First-principles data

orthorhombic Cs₄RbGdSe₄ (Pmmn, #59) by DFT-PBE => computed least direct gap 1.80 eV
orthorhombic TlOCl (thallium(III) oxychloride) (Pmmn, #59) by optB86b-vdW => formation energy -0.8 eV per atom
hexagonal CsNa₂P (P-6m2, #187) by LAK => density 2.54 g/cm³, energy above competing phases 113 meV/atom, states at Fermi level 0.07 per eV per atom
orthorhombic MoO₂Cl₂ (dichlorodioxomolybdenum(VI)) (Fmm2, #42) by r²SCAN+rVV10 => density 3.17 g/cm³, energy above competing phases -36 meV/atom, cohesive energy 4.52 eV/atom; vs experimental value: MoO2Cl2 (phase not stated): density = 3.31 g/cm³ (290 K)
cubic MgCl₂ (anhydrous magnesium chloride) (Fm-3m, #225) by vdW-DF-cx => density 2.51 g/cm³, energy above competing phases 300 meV/atom; vs experimental value: MgCl2 (hexagonal, R-3m): density = 2.325 g/cm³ (observed)
orthorhombic ReAlSi (Fdd2, #43) by DFT-r2SCAN => density 9.95 g/cm³, energy above competing phases 77 meV/atom, cohesive energy 5.70 eV/atom
orthorhombic Na₂S (sodium monosulfide) (Pmm2, #25) by DFT-r2SCAN => formation energy -1.2 eV per atom; vs experimental value: Na2S (cubic, Fm-3m): formation enthalpy = -372 kJ/mol (298 K)
monoclinic Li₂MnCl₄ (C2/m, #12) by DFT-r2SCAN => formation energy -1.9 eV per atom